Computed values

With PET-OMAD-S (machine-learned potential), we obtain for wurtzite cadmium selenide in P6_3mc (at 1 GPa) a lowest optical phonon frequency at Γ (imaginary shown as negative) of 29.28 1/cm.

With DFT (r2SCAN), we obtain for HfZr3Al2C2 in P3m1 a lowest optical phonon frequency at Γ (imaginary shown as negative) of 64.65 1/cm.

Calculations on RuAl6 in R-3 with PET-MAD-S 1.6 (machine-learned potential) yield a lowest optical phonon frequency at Γ (imaginary shown as negative) of 144.2 1/cm.

With DFT-PBE, we obtain for InAlO3 in R3m a lowest optical phonon frequency at Γ (imaginary shown as negative) of 176.8 1/cm.

Calculations on Sc2InGaN4 in R-3m with DFT-PBEsol yield a lowest optical phonon frequency at Γ (imaginary shown as negative) of 90.90 1/cm, a directionally averaged lattice thermal conductivity κL at room temperature of 6.759 W/(m·K), a lattice thermal conductivity κ⊥ (normal to c) at room temperature of 7.920 W/(m·K), a lattice thermal conductivity κL along c at room temperature of 4.437 W/(m·K) and a κl,avg (300 K, no isotope scattering) of 6.778 W/(m·K).

With DFT (r2SCAN), we obtain for fluorite-type NbH2 in Fm-3m (+1.2% uniaxial strain along [001]) a lowest optical phonon frequency at Γ (imaginary shown as negative) of 1048 1/cm, a phonon-limited basal-plane resistivity at room temperature of 13.99 μΩ cm, an e-ph resistivity at room temperature (I ∥ c) of 12.82 μΩ cm, an e-ph coupling constant of 0.463 and an electronic MFP λe (T = 300 K) of 6.514 nm.

Calculations on AuCuSn2 in P-3m1 with revPBE yield a lowest optical phonon frequency at Γ (imaginary shown as negative) of 82.12 1/cm.

Calculations on K4ZnAs2 in R-3m (+2% biaxial strain in the (0001) plane, other dimensions held) with PET-MAD-S 1.6 (machine-learned potential) yield a lowest optical phonon frequency at Γ (imaginary shown as negative) of 38.95 1/cm.

With PET-MAD-S 1.6 (machine-learned potential), we obtain for MoSiC2 in R3m a lowest optical phonon frequency at Γ (imaginary shown as negative) of 175.4 1/cm.

Calculations on cobalt(II) telluride in P6_3/mmc with DFT-PBEsol yield a lowest optical phonon frequency at Γ (imaginary shown as negative) of 104.4 1/cm, a phonon-limited basal-plane resistivity at room temperature of 17.34 μΩ cm, an e-ph resistivity at room temperature (I ∥ c) of 20.45 μΩ cm, an e-ph coupling constant of 0.369 and an electronic MFP λe (T = 300 K) of 5.971 nm.

Calculations on In3P2Sb in Imm2 with DFT-PBEsol yield a lowest optical phonon frequency at Γ (imaginary shown as negative) of 46.25 1/cm.

Calculations on TiWN2 in P-6m2 with DFT (r2SCAN) yield a lowest optical phonon frequency at Γ (imaginary shown as negative) of 221.5 1/cm.